Simulation summary

gas-phase dissociative ionization e⁻ + Te(NMe2)(OH) → Te(OH) + NMe2⁺ (rearranged) + 2 e⁻; ωB97M-V//ωB97X-D3(BJ) (remark: not checked against measurements); thermodynamic energy threshold E_thr at 0 K: 7.69 eV
the gas-phase dissociative ionization e⁻ + YCl2(SMe) → YCl2 + SMe⁺ (rearranged) + 2 e⁻; PBE0-D3(BJ)//ωB97X-D3(BJ) (remark: not checked against measurements); thermodynamic energy threshold E_thr at 0 K: 11.69 eV
gas-phase dissociative ionization e⁻ + W(O)Et4 → W(O)Et3 + C2H5⁺ + 2 e⁻; PBE0-D3(BJ)//ωB97X-D3(BJ) (remark: not checked against measurements); thermodynamic energy threshold E_thr at 0 K: 9.89 eV
the gas-phase dissociative electron attachment e⁻ + TiF4(C2H4) → TiF3(C2H4) + F⁻; CCSD(T)//ωB97X-D3(BJ) (remark: not checked against measurements; some of this molecule's thresholds have a large triples correction); thermodynamic energy threshold E_thr at 0 K: 2.03 eV
the gas-phase dissociative ionization e⁻ + GeH2(NMe2)2 → GeH2(NMe2) + NMe2⁺ (rearranged) + 2 e⁻; ωB97M-V//ωB97X-D3(BJ) (remark: not checked against measurements); thermodynamic energy threshold E_thr at 0 K: 8.72 eV
dissociative electron ionisation of an isolated IrF(CO)3 molecule into IrF(CO)2⁺, neutral CO and 2 outgoing electrons; CCSD(T)//ωB97X-D3(BJ) (remark: not checked against measurements); thermodynamic energy threshold E_thr at 0 K: 11.05 eV
gas-phase ion-pair formation e⁻ + Y(NMe2)2(OH) → Y(NMe2)2⁺ + OH⁻ + e⁻; CCSD(T)//ωB97X-D3(BJ) (remark: not checked against measurements); thermodynamic energy threshold E_thr at 0 K: 8.86 eV
gas-phase dissociative electron attachment e⁻ + Hf(NMe2)3(OAc) → Hf(NMe2)2(OAc)⁻ + NMe2; PBE0-D3(BJ)//ωB97X-D3(BJ) (remark: not checked against measurements); thermodynamic energy threshold E_thr at 0 K: 3.77 eV
gas-phase ion-pair formation e⁻ + CoCl2·C4H8O → CoCl2⁻ + C4H8O⁺ + e⁻, thf: tetrahydrofuran; r2SCAN-D4//ωB97X-D3(BJ) (remark: not checked against measurements); thermodynamic energy threshold E_thr at 0 K: 7.38 eV
the gas-phase ion-pair formation e⁻ + Y(iPr)Cl2 → YCl2⁻ + iPr⁺ + e⁻; CCSD(T)//ωB97X-D3(BJ) (remark: not checked against measurements); thermodynamic energy threshold E_thr at 0 K: 8.43 eV
gas-phase dissociative electron attachment e⁻ + AlCl2(Me-amd) → AlCl(Me-amd) + Cl⁻, Me-amd: N,N'-dimethylacetamidinato; CCSD(T)//ωB97X-D3(BJ) (remark: not checked against measurements); thermodynamic energy threshold E_thr at 0 K: 1.83 eV
gas-phase dissociative electron attachment e⁻ + WHEt5 → WEt5 + H⁻; ωB97M-V//ωB97X-D3(BJ) (remark: not checked against measurements); thermodynamic energy threshold E_thr at 0 K: 1.37 eV
gas-phase dissociative ionization e⁻ + P(NH2)(OtBu)2 → P(OtBu)2⁺ + NH2 + 2 e⁻; ωB97M-V//ωB97X-D3(BJ) (remark: not checked against measurements); thermodynamic energy threshold E_thr at 0 K: 9.36 eV
gas-phase dissociative electron attachment e⁻ + SiMe3(hfac) → SiMe2(hfac)⁻ + CH3, hfac: hexafluoroacetylacetonato; ωB97M-V//ωB97X-D3(BJ) (remark: not checked against measurements); thermodynamic energy threshold E_thr at 0 K: -0.16 eV
gas-phase dissociative ionization e⁻ + CoCp(PMe3) → Co(PMe3) + Cp⁺ + 2 e⁻; r2SCAN-D4//ωB97X-D3(BJ) (remark: not checked against measurements; a ground state's spin is unsure); thermodynamic energy threshold E_thr at 0 K: 12.19 eV
gas-phase ion-pair formation e⁻ + Mo(NtBu)2(NMe2) → Mo(NtBu)2⁻ + NMe2⁺ (rearranged) + e⁻; r2SCAN-D4//ωB97X-D3(BJ) (remark: not checked against measurements); thermodynamic energy threshold E_thr at 0 K: 8.23 eV